Calculated properties

the splitting of Ge(SiH3)3-SiH3 (model cluster for SiGe) at its Ge–Si bond by the OH⁻ anion together with the N(CH3)4⁺ cation in aqueous medium (3 further explicit waters, etchant at 1 mol/L, its parts already together, direct path with no adduct) was studied in ωB97M-V/SMD//B3LYP-D4 (remark: this method missed its lab check), where its Gibbs free energy of association of the separated reactants into the reactant complex at 25 °C equals 27.4 kJ/mol, its G_rel of the intermediate after bond scission and attachment of a new group to the center (25 °C, reference: separated reactants) equals 113.7 kJ/mol, its G_rel of the 2nd TS (H transfer, 25 °C, reference: reactants at infinite separation) equals 127.5 kJ/mol and its Gibbs free energy of the product complex relative to the separated reactants at 25 °C equals 31.8 kJ/mol.